crystal  symmetry  case  functional  remark  result
cubic Si (elemental silicon)  Fd$\bar{3}$m, No. 227  interstitial W at the perfect screw dislocation, Burgers vector 1/2⟨110⟩, line along ⟨110⟩, core structure: glide set, reconstructed with a double period, one defect per 15.4 Å of line  HSE06 on r2SCAN geometries  the same calculation in r2SCAN missed its lab check  binding energy to the dislocation (positive = attractive) at a Fermi level 0.22 eV above the VBM 0.86 eV; binding energy to the dislocation (positive = attractive) at a Fermi level 0.95 eV above the VBM 1.07 eV
hexagonal SiC (carborundum)  P6$_3$mc, No. 186  Cr_Si at the C-core 30° Shockley partial in the basal plane, 4H polytype, Burgers vector 1/3⟨1-100⟩, line along ⟨11-20⟩, glide plane (0001), core structure: glide set, with its core atoms paired along the line, one defect per 12.3 Å of line  r2SCAN meta-GGA  this method missed its lab check in Si  dislocation binding energy with the Fermi level at the middle of the band gap, positive if attractive, defect charge 0 in the bulk and -1 at the dislocation core 0.40 eV; E$_b$ to the dislocation (q = 0, E$_b$ > 0 attractive) 0.49 eV; E$_b$ to the dislocation (q = -1, E$_b$ > 0 attractive) 1.29 eV
InP  F-43m  Si on P's site at the In core of the Lomer edge dislocation, Burgers vector 1/2⟨110⟩, line along ⟨110⟩, glide plane (001), core structure: 5/7 ring, one defect per 16.7 Å of line  HSE06 on r2SCAN geometries  the same calculation in r2SCAN missed its lab check in Si; the core shifts or is rebuilt, so it depends on the defects' spacing; the crystal between the cell's cores is strongly sheared  E$_b$ to the dislocation (q = 0, E$_b$ > 0 attractive) 1.15 eV
cubic GaAs (gallium monoarsenide)  F$\bar{4}$3m, No. 216  Cu interstitial at the As core of the perfect 60° dislocation, Burgers vector 1/2⟨110⟩, line along ⟨110⟩, glide plane (111), core structure: glide set, with a 5/7 ring and a single period, one defect per 16.0 Å of line  HSE06 on r2SCAN geometries  the same calculation in r2SCAN missed its lab check in Si; includes the potential of a charged line, which depends on the cell  E$_b$ to the dislocation (q = +1, E$_b$ > 0 attractive) 1.20 eV
GaN  P63mc  Mn on Ga's site at the perfect basal screw dislocation, Burgers vector 1/3⟨11-20⟩, line along ⟨11-20⟩, core structure: shuffle set, in the middle of a six-membered ring, one defect per 12.7 Å of line  r2SCAN meta-GGA  this method missed its lab check in Si  E$_b$ to the dislocation (q = 0, E$_b$ > 0 attractive) 1.27 eV; E$_b$ to the dislocation (q = +1, E$_b$ > 0 attractive) 1.04 eV; E$_b$ to the dislocation (q = -1, E$_b$ > 0 attractive) 0.85 eV
cubic Ge (germanium)  Fd$\bar{3}$m, No. 227  Ge-site Pb at a perfect (undissociated) screw dislocation, Burgers vector 1/2⟨110⟩, line along ⟨110⟩, core structure: glide set, reconstructed with a double period, one defect per 16.1 Å of line  r2SCAN meta-GGA  this method missed its lab check in Si; the clean core has a lower form, which was corrected for  binding energy to the dislocation (positive = attractive) at a Fermi level 0.05 eV above the VBM 0.34 eV; binding energy to the dislocation (positive = attractive) at a Fermi level 0.15 eV above the VBM 0.34 eV
cubic Ta (elemental tantalum)  Im$\bar{3}$m, No. 229  Ta on an interstitial site at the 1/2⟨111⟩ dislocation of screw character, b = 1/2⟨111⟩, line direction ⟨111⟩, defect spacing of 8.5 Å along the line  DFT (PBEsol)  the same calculation in r2SCAN missed its lab check; may not be converged with the cell's size  dislocation binding energy E$_b$ (E$_b$ > 0 means attraction) 0.33 eV